{"formula": "V2Ru", "sg": "P-3m1", "xc": "HSEsol", "density of states within about 0.2 eV of the Fermi energy [states/eV per atom]": 0.464, "mean carrier speed at the Fermi energy [10⁵ m/s]": 6.194}
{"formula": "NaAu2PO4", "sg": "I-42m", "xc": "DFT-LDA", "density of states within about 0.2 eV of the Fermi energy [states/eV per atom]": 0.133}
{"formula": "NiAg2CuAl4", "sg": "P3m1", "xc": "GGA-PBEsol", "density of states within about 0.2 eV of the Fermi energy [states/eV per atom]": 0.202}
{"formula": "Ga2Al2NSb3", "sg": "P3m1", "xc": "GGA-PBEsol", "density of states within about 0.2 eV of the Fermi energy [states/eV per atom]": 0.149}
{"formula": "CuO", "sg": "R3m", "xc": "PBEsol+D3(BJ)", "density of states within about 0.2 eV of the Fermi energy [states/eV per atom]": 1.105}
{"formula": "hexagonal WN", "sg": "P-6m2", "case": "+4.5% shear, axes [0001] and [1-100]", "xc": "r²SCAN", "density of states within about 0.2 eV of the Fermi energy [states/eV per atom]": 0.510, "mean carrier speed at the Fermi energy [10⁵ m/s]": 6.941, "ΔE vs. the undeformed cell [meV/atom]": 7.403, "shear stress component [GPa]": 5.176}
{"formula": "Ir2PtAl3", "sg": "P4/mmm", "xc": "DFT-LDA", "density of states within about 0.2 eV of the Fermi energy [states/eV per atom]": 0.211, "Hill shear modulus [GPa]": 101.9, "Hill-averaged Young's modulus [GPa]": 267.6, "elastic modulus C11 [GPa]": 428.5, "elastic modulus C12 [GPa]": 117.1, "elastic modulus C13 [GPa]": 197.7}
{"formula": "Cr4Cu2CN", "sg": "Pmm2", "case": "-0.75% uniaxial strain along [001]", "xc": "r²SCAN", "remark": "doubtful", "density of states within about 0.2 eV of the Fermi energy [states/eV per atom]": 0.706, "spin polarisation in the vicinity of the Fermi level [%]": -16.00, "highest spin moment of any atom [Bohr magnetons]": 2.356}
{"formula": "Ru3CoAl4", "sg": "I4/mmm", "case": "+1.5% biaxial strain in the (110) plane", "xc": "vdW-DF3-opt1", "density of states within about 0.2 eV of the Fermi energy [states/eV per atom]": 0.682}
{"formula": "L10 TiIr", "case": "-1.6% strain applied along the [001] axis", "xc": "r²SCAN", "density of states within about 0.2 eV of the Fermi energy [states/eV per atom]": 0.891, "mean carrier speed at the Fermi energy [10⁵ m/s]": 4.393, "longitudinal stress in uniaxial tension (+) or compression (−) [GPa]": -3.530}
{"formula": "V3Pd2Pt", "sg": "P4/mmm", "case": "+1.6% strain applied along the [110] axis", "xc": "HSE", "density of states within about 0.2 eV of the Fermi energy [states/eV per atom]": 0.535, "ΔE vs. the undeformed cell [meV/atom]": 1.665, "longitudinal stress in uniaxial tension (+) or compression (−) [GPa]": 2.533}
{"formula": "YTiPt6", "sg": "P4/mmm", "case": "+3.38% shear, axes [110] and [001]", "xc": "HSE", "density of states within about 0.2 eV of the Fermi energy [states/eV per atom]": 0.336, "ΔE vs. the undeformed cell [meV/atom]": 6.541, "shear stress component [GPa]": 3.894}